Simulation summary

Calculations on layered hexagonal (held flat) ZnO (clamped to the wurtzite phase's (0001) plane at +2% biaxial strain) with LDA (remark: not checked against measurements) yield a film energy relative to the wurtzite-type film of 166.5 meV per formula unit.

Calculations on a 5-layer stack of BN in Ab Ca Ac Cb Bc stacking (stacking listed bottom to top, anions in uppercase) with HSE06-D3(BJ) on r2SCAN+rVV10 geometries (remark: not checked against measurements) yield a potential step ΔV (upper minus lower vacuum) of 4.6 mV and an out-of-plane dipole moment per unit area P_2D (positive upward) of 0.041 pC/m.

With vdW-DF2, we obtain for GaCl₃ adsorbed on the clean Rh(111) surface (1.01 intact molecules per nm²) (remark: the same calculation in r2SCAN+rVV10 missed its lab check; counts from the monomer, though the vapour can be largely dimers; at best metastable, as a reacted form is lower in r2SCAN+rVV10) a ΔE_ads (negative means binding) of -1.86 eV.

With RPBE//rev-vdW-DF2, we obtain for F-adsorbed δ-Ni₂Si(100) (Ni termination, axis order b < a < c) (1.05 nm² surface supercell) (remark: not checked against measurements; the surface itself rearranges) a mean formation energy per adsorbate at 5.7 per nm², against F₂(g) of -3.23 eV, a mean formation energy per adsorbate at 7.6 per nm², against F₂(g) of -3.19 eV, a mean formation energy per adsorbate at 9.6 per nm², against F₂(g) of -3.06 eV and a mean formation energy per adsorbate at 11.5 per nm², against F₂(g) of -2.99 eV.

With r2SCAN on PBEsol geometries, we obtain for randomly located nitrogen interstitial defects (N_i) in titanium in P6₃/mmc (N_defects/N_sites = 6.2/100) a g(EF), electronic density of states per atom at the Fermi level of 0.68 states/(eV atom).

Calculations on Au on In's site in zinc-blende InP in F-43m (net spin 2 μB at charge 0 and 1 μB at charge -1) with HISS (remark: the spin is unsure; such barriers missed their lab check, and real ones can be far lower) yield a Marcus barrier for electron capture in charge state 0 of 1.46 eV and a Marcus barrier for hole capture in charge state -1 of 0.25 eV.

Calculations on Er on Al's site in InAl7N8 in Cm (an ordered alloy, on the 2a site with 4 N neighbours at a mean 1.91 Å) with DD-RSH-CAM yield a ZPL energy for electron capture by the +1 charge state of 4.73 eV, a relaxation energy E_rel (electron capture, initial charge +1) of 0.66 eV, an average phonon energy for electron capture in charge state +1 of 66 meV, a lower limit of the Huang-Rhys parameter for electron capture at q = +1 of 10.1, a classical barrier for electron capture by multiphonon emission at a center of charge +1 of 6.26 eV and a peak emission energy Eem for electron capture at charge +1 (if radiative) of 4.07 eV.

Calculations on a ferroelectric Pca2_1 Hf₀.₅Zr₀.₅O₂(001) film sandwiched between W(110) electrodes under short-circuit conditions (film: ordered alloy of 8 cation planes, electrodes: bcc W strained to the film, interfaces: abrupt, single domain, P reference: cubic fluorite, added N at top interface: 1/2 per outermost cation, P direction: toward top interface) with RPBE on r2SCAN+rVV10 geometries (remark: not checked against measurements) yield a top-contact Schottky barrier for electrons minus that of the stoichiometric contact of -0.04 eV.

With B2GP-PLYP-D3(BJ)//ωB97X-D3(BJ), we obtain for the OH⁺ + GaH₂ + 2e⁻ fragmentation channel of gas-phase GaH₂(OH) under electron impact (remark: not checked against measurements) a thermochemical onset at 0 K of 17.55 eV.

Calculations on the gas-phase ion-pair formation e⁻ + SnMe2I2 → SnMeI2⁻ + CH3⁺ + e⁻ with CCSD(T)//ωB97X-D3(BJ) (remark: not checked against measurements) yield a thermochemical onset at 0 K of 9.36 eV.

With RPBE//rev-vdW-DF2, we obtain for the reaction NH* + O* → OH* + N* on Si-terminated C54-TiSi2(111) (remark: not checked against measurements) a reaction energy at infinite separation of the adsorbed species of 0.39 eV.

With HSE06 ΔSCF on r2SCAN geometries, we obtain for an O atom (neighbours Zn at 1.86 Å (which has 4 O), Zn at 1.90 Å (5 O), Zn at 1.92 Å (4 O)) in amorphous indium gallium zinc oxide with an atomic ratio of In:Ga:Zn = 1:3:6 (defect-free quenched configuration #1) (remark: not checked against measurements; a learned potential made the glass) an O 1s core-level shift (CLS) from the mean O binding energy in the pristine film of -0.98 eV.

Calculations on a Zn atom (bonded to 4 O; to 5 O without the defect; 2.23 Å from the defect) at an O vacancy holding one H (charge +1; as H on metal; the missing O was bonded to 2 In, 1 Ga and 1 Zn; nearest metals Ga at 1.8 Å, Zn at 2.2 Å, In at 2.6 Å, In at 2.8 Å and Ga at 3.3 Å) in a-InGaZnO₄ (cooling rate 270 K/ps) with LAK on r2SCAN geometries (remark: such values missed their lab check; a learned potential made the glass) yield a ⁶⁷Zn quadrupolar coupling constant C_Q of 25.4 MHz.

With ωB97M-V/SMD//B3LYP-D4, we obtain for F⁻-induced Si–C bond scission in SiF₃–CH₃ (low-k SiCOH cluster model) in aqueous solution (2 additional explicit water molecules, 1 M etchant, associative mechanism) (remark: this method missed its lab check; no saddle was found, so a constrained structure stands in for it) an electronic energy of the Si–F bond-forming first transition state with respect to the separated reactants of -17.3 kJ mol⁻¹.

Calculations on single Hf atom on freestanding 1H-TaS₂ monolayer with an S divacancy formed by removing the top and bottom S atoms of one column with RPBE on rev-vdW-DF2 geometries (remark: the same calculation in r2SCAN+rVV10 missed its lab check) yield a binding energy at the most stable site, relative to the free atom (positive = bound) of 6.24 eV, a transition-state energy relative to the isolated atom, for passage through the sheet of -3.83 eV, an energy relative to an adatom on the pristine sheet at its deepest site of 0.05 eV and a relative energy of the pass-through transition state (zero: adatom on pristine sheet) of 2.46 eV.

Calculations on a nitrogen substitutional neighboring fluorine at an interstitial site in diamond-cubic germanium (ground-state structure at each charge state q) with HSE06 (remark: it may have changed its form) yield a formation energy change ΔE_form of the defect in charge state 0 for a +1.5% hydrostatic change in cell volume of 48 meV, a ΔEf at -2% biaxial strain in the (001) plane, lowest-energy defect orientation, q = 0 of -192 meV, a ΔEf at +2% biaxial strain in the (001) plane, lowest-energy defect orientation, q = 0 of 21 meV and a ΔE_form (+1% strain, uniaxial stress ∥ [110], q = 0, most stable orientation) of -87 meV.